Task: estimate the HSE result for B on C's site next to a vacancy of C in 4H-SiC (space group P63mc) (in its lowest form at each charge) (remark: not checked against measurements).
Answer: relaxation volume in charge state 0 3.2 Å³, dE_f/dε for biaxial strain in the (001) plane, tension positive, q = 0 -49 meV/%, minimum ∂E<sub>form</sub>/∂ε over orientations, uniaxial tension along [100] with lateral relaxation, charge state 0 -62 meV/% and dE_f/dε for uniaxial stress ∥ [100] (ε > 0 in tension, q = 0, max. over orientations) 57 meV/%